Simulation summary

With DFT-r2SCAN, we obtain for cattierite (CoS2) a mean Bader charge (Co) of 0.74 e and a mean Bader charge (S) of -0.37 e. With r2SCAN shifted to the HSE06 gap, we obtain for LiSbS2 (space group #15) a refractive index at 589 nm (at 13° from c) of 3.50, a refractive index at 589 nm (along b) of 3.58 and a refractive index at 589 nm (at 49° from a) of 3.71. With DFT-r2SCAN, we obtain for LaMg2InSn (space group I4mm) a states at the Fermi level per eV per atom of its element (La 5d) of 1.46, a states at the Fermi level per eV per atom of its element (La 4f) of 0.16, a states at the Fermi level per eV per atom of its element (In 5s) of 0.13, a states at the Fermi level per eV per atom of its element (In 5p) of 0.51, a states at the Fermi level per eV per atom of its element (Sn 5s) of 0.090 and a states at the Fermi level per eV per atom of its element (Sn 5p) of 0.32. With DFT-r2SCAN, we obtain for MoMnGaC (space group #187) a log moment slope with log volume of 2.21 and a hydrostatic bulk modulus of 150 GPa. In the lab, Rb2Cr2O7 (P21/c) shows a density of 3.2 g/cm³ (monoclinic). With DFT-r2SCAN, we obtain for monoclinic Rb2Cr2O7 (space group #14) an energy above hull of 0.0 meV/atom, a cohesive energy of 4.61 eV/atom and a density of 3.22 g/cm³. With DFT-r2SCAN, we obtain for SrSn5 (space group #71) an elastic constant (C44) of 16.7 GPa, an elastic constant (C55) of 29.9 GPa and an elastic constant (C66) of 18.1 GPa. Calculations on YMn2GeN (space group #63) with DFT-r2SCAN yield a mean Bader charge (Y) of 1.86 e, a mean Bader charge (Mn) of 0.57 e, a mean Bader charge (Ge) of -1.24 e and a mean Bader charge (N) of -1.76 e. With DFT-r2SCAN, we obtain for NbCrB4 (space group #191) an elastic constant (C11) of 629 GPa, an elastic constant (C12) of 97.4 GPa, an elastic constant (C13) of 130 GPa, an elastic constant (C33) of 349 GPa and an elastic constant (C44) of 196 GPa.